| compound | system | theory | remark | log10 of the binding constant at 25 °C |
|---|---|---|---|---|
| the aqueous equilibrium [Fe(CN)4(H2O)2]²⁻ + CN⁻ ⇌ [Fe(CN)5(H2O)]³⁻ + H2O | ligand, in any protonation state: cyanide | PBE0-D3(BJ)/SMD//B3LYP-D4 with no outer waters | the same calculation in ωB97M-V/SMD missed its lab check; the method's mean absolute error on like measurements is 8.8 log units; a species may have a lower form | 11.8 |